First-principles data

1. orthorhombic La2Au3Ga (#25): DFT-r2SCAN imaginary part of the interband dielectric function at 0.5 eV 97, imaginary part of the interband dielectric function at 0.75 eV 64, imaginary part of the interband dielectric function at 1 eV 35, imaginary part of the interband dielectric function at 1.25 eV 24, imaginary part of the interband dielectric function at 1.5 eV 17, imaginary part of the interband dielectric function at 2 eV 12